compound & system & functional & remark & result \\
\hline
amorphous oxide with a metal composition of In:Ga:Zn = 1:1:4 & In atom (bonded to 5 O at 2.07 to 2.22 Å), defect-free, melt-quenched sample 2 & DFT-r2SCAN & such values missed their lab check, which had only other elements; a learned potential made the glass & indium-115 quadrupolar coupling C_Q 196 MHz; quadrupole asymmetry parameter η 0.09 \\
amorphous In-Ga-Zn oxide (In:Ga:Zn = 2:1:1) & In atom (neighbours O at 2.08, 2.15, 2.21, 2.21, 2.23 and 2.37 Å; nearest metal In at 3.04 Å; 2.6 Å from the defect) at interstitial H (charge +1; as a hydroxyl; nearest metals Ga at 2.5 Å, In at 2.6 Å, In at 2.6 Å, Zn at 2.8 Å and In at 2.9 Å) & DFT-r2SCAN & such values missed their lab check, which had only other elements; a learned potential made the glass & indium-115 quadrupolar coupling C_Q -206 MHz; quadrupole asymmetry parameter η 0.54 \\
amorphous In-Ga-Zn oxide (In:Ga:Zn = 4:1:1) & In atom (bonded to 5 O; 3.64 Å from the defect) at an O vacancy holding one H (charge -1; as H on metal; the missing O was bonded to 3 In and 1 Zn; nearest metals Zn at 1.6 Å, In at 2.1 Å, In at 2.2 Å, In at 3.6 Å and In at 3.7 Å) & LAK on r²SCAN geometries & such values missed their lab check, which had only other elements; a learned potential made the glass; it may ionize in a larger cell; metals trap two of the electrons, and in HSE06 such forms are almost never as stable as charge +1; includes a lasting rearrangement of the glass; the sign means little, as η is near 1 & indium-115 quadrupolar coupling C_Q -203 MHz \\
amorphous InGaZnO$_{4}$ & In atom (bonded to 5 O; 3.27 Å from the defect) at an O vacancy holding one H (charge -1; as H on metal; the missing O was bonded to 1 In and 3 Zn; nearest metals In at 1.4 Å, Zn at 2.2 Å, Zn at 2.4 Å, Zn at 3.0 Å and In at 3.2 Å) & HSE06 on r²SCAN geometries & such values missed their lab check, which had only other elements; a learned potential made the glass; metals trap two of the electrons, and in HSE06 such forms are almost never as stable as charge +1; includes a lasting rearrangement of the glass & indium-115 quadrupolar coupling C_Q -200 MHz \\
amorphous oxide with a metal composition of In:Ga:Zn = 5:1:3 & In atom (bonded to 5 O; 2.82 Å from the defect) at an O vacancy (charge +2; the missing O was bonded to 3 In and 1 Zn; nearest metals In at 2.3 Å, In at 2.7 Å, Zn at 2.7 Å, In at 2.8 Å and In at 3.4 Å) & HSE06 on r²SCAN geometries & such values missed their lab check, which had only other elements; a learned potential made the glass; includes a lasting rearrangement of the glass & indium-115 quadrupolar coupling C_Q -344 MHz \\
amorphous In-Zn oxide (In:Zn = 1:1) & In atom (bonded to 6 O; 2.94 Å from the defect) at interstitial H (charge +1; as a hydroxyl; nearest metals Zn at 2.3 Å, Zn at 2.5 Å, In at 2.6 Å, Zn at 2.9 Å and In at 2.9 Å) & LAK on r²SCAN geometries & such values missed their lab check, which had only other elements; a learned potential made the glass & indium-115 quadrupolar coupling C_Q 260 MHz \\
amorphous oxide with a metal composition of In:Ga:Zn = 10:1:1 & In atom (bonded to 5 O at 2.08 to 2.20 Å), defect-free, melt-quenched sample 3 & r²SCAN with semicore states & such values missed their lab check, which had only other elements; a learned potential made the glass & indium-115 quadrupolar coupling C_Q 315 MHz \\
amorphous In$_{2}$O$_{3}$ & In atom (bonded to 6 O; 3.77 Å from the defect) at an O vacancy (charge +2; the missing O was bonded to 4 In; nearest metals In at 2.2 Å, In at 2.5 Å, In at 2.9 Å, In at 3.0 Å and In at 3.6 Å) & HSE06 on r²SCAN geometries & such values missed their lab check, which had only other elements; a learned potential made the glass & indium-115 quadrupolar coupling C_Q 150 MHz \\
amorphous oxide with a metal composition of In:Ga:Zn = 3:1:1 & In atom (bonded to 6 O; 3.35 Å from the defect) at interstitial H (charge +1; as a hydroxyl; nearest metals Zn at 2.4 Å, In at 2.6 Å, Ga at 2.7 Å, In at 3.1 Å and In at 3.1 Å) & LAK on r²SCAN geometries & such values missed their lab check, which had only other elements; a learned potential made the glass & indium-115 quadrupolar coupling C_Q 175 MHz \\
amorphous oxide with a metal composition of In:Ga:Zn = 1:1:2 & In atom (bonded to 5 O; 2.72 Å from the defect) at interstitial H (charge +1; as a hydroxyl; nearest metals Zn at 2.3 Å, In at 2.5 Å, Zn at 2.6 Å, In at 2.7 Å and Zn at 3.2 Å) & DFT-r2SCAN & such values missed their lab check, which had only other elements; a learned potential made the glass & indium-115 quadrupolar coupling C_Q 196 MHz; quadrupole asymmetry parameter η 0.66 \\
amorphous In-Ga oxide (In:Ga = 2:1) & In atom (bonded to 5 O; 3.98 Å from the defect) at an O vacancy holding two H (charge 0; as two H on metals; the missing O was bonded to 4 In; nearest metals In at 2.1 Å, In at 2.2 Å, In at 2.6 Å, In at 2.6 Å and In at 3.5 Å) & HSE06 on r²SCAN geometries & such values missed their lab check, which had only other elements; a learned potential made the glass & indium-115 quadrupolar coupling C_Q 291 MHz \\
amorphous oxide with a metal composition of In:Ga:Zn = 4:2:3 & In atom (bonded to 5 O at 2.04 to 2.31 Å), defect-free, melt-quenched sample 4 & HSE06 on r²SCAN geometries & such values missed their lab check, which had only other elements; a learned potential made the glass & indium-115 quadrupolar coupling C_Q -249 MHz \\
amorphous In-Ga oxide (In:Ga = 1:5) & In atom (with a share of the trapped electrons; neighbours O at 2.14, 2.26, 2.36 and 2.56 Å; nearest metal Ga at 2.58 Å; 4.13 Å from the defect) at interstitial H (charge -1; as a hydroxyl; nearest metals Ga at 2.6 Å, Ga at 2.6 Å, Ga at 2.7 Å, Ga at 2.8 Å and Ga at 2.8 Å) & LAK on r²SCAN geometries & such values missed their lab check, which had only other elements; a learned potential made the glass; metals trap two of the electrons, and in HSE06 such forms are almost never as stable as charge +1; includes a lasting rearrangement of the glass & indium-115 quadrupolar coupling C_Q -381 MHz; quadrupole asymmetry parameter η 0.33 \\
amorphous oxide with a metal composition of In:Ga:Zn = 3:2:1 & In atom (bonded to 5 O; 2.62 Å from the defect) at an O vacancy (charge 0; the missing O was bonded to 3 In and 1 Ga; nearest metals In at 1.4 Å, Ga at 2.1 Å, In at 2.3 Å, In at 2.6 Å and Zn at 3.3 Å) & DFT-r2SCAN & such values missed their lab check, which had only other elements; a learned potential made the glass; it may ionize in a larger cell & indium-115 quadrupolar coupling C_Q 198 MHz; quadrupole asymmetry parameter η 0.68 \\
In-Ga-O in the amorphous phase (In:Ga at. ratio 1:1) & In atom (bonded to 5 O; 2.32 Å from the defect) at an O vacancy (charge +2; the missing O was bonded to 3 In; nearest metals In at 1.9 Å, In at 2.3 Å, In at 2.4 Å, In at 3.1 Å and Ga at 3.2 Å) & HSE06 on r²SCAN geometries & such values missed their lab check, which had only other elements; a learned potential made the glass & indium-115 quadrupolar coupling C_Q 185 MHz \\
amorphous In-Ga-Zn oxide (In:Ga:Zn = 1:3:2) & In atom (bonded to 5 O at 2.08 to 2.16 Å), defect-free, quenched sample 4 & LAK on r²SCAN geometries & such values missed their lab check, which had only other elements; a learned potential made the glass & indium-115 quadrupolar coupling C_Q 153 MHz \\
In-Ga-O in the amorphous phase (In:Ga at. ratio 3:1) & In atom (bonded to 5 O; to 6 O without the defect; 2.57 Å from the defect) at an O vacancy (charge +2; the missing O was bonded to 4 In; nearest metals In at 2.4 Å, In at 2.5 Å, In at 2.6 Å, In at 3.1 Å and In at 3.2 Å) & HSE06 on r²SCAN geometries & such values missed their lab check, which had only other elements; a learned potential made the glass; includes a lasting rearrangement of the glass & indium-115 quadrupolar coupling C_Q -209 MHz \\
amorphous oxide with a metal composition of In:Ga:Zn = 2:2:1 & In atom (bonded to 6 O at 2.12 to 2.33 Å), defect-free, melt-quenched sample 2 & HSE06 on r²SCAN geometries & such values missed their lab check, which had only other elements; a learned potential made the glass; the sign means little, as η is near 1 & indium-115 quadrupolar coupling C_Q -140 MHz \\
amorphous oxide with a metal composition of In:Ga:Zn = 5:1:6 & In atom (bonded to 6 O at 2.08 to 2.44 Å), defect-free, melt-quenched sample 1 & r²SCAN with semicore states & such values missed their lab check, which had only other elements; a learned potential made the glass & indium-115 quadrupolar coupling C_Q -236 MHz \\
amorphous oxide with a metal composition of In:Ga:Zn = 2:1:2 & In atom (bonded to 5 O and 1 H; to 6 O without the defect; 2.01 Å from the defect) at interstitial H (charge -1; as H on metal; nearest metals In at 1.9 Å, In at 2.0 Å, Zn at 3.1 Å, Zn at 3.2 Å and In at 3.3 Å) & LAK on r²SCAN geometries & such values missed their lab check, which had only other elements; a learned potential made the glass; the structure isn't a minimum in HSE06; usually not the lowest form at this charge & indium-115 quadrupolar coupling C_Q 142 MHz \\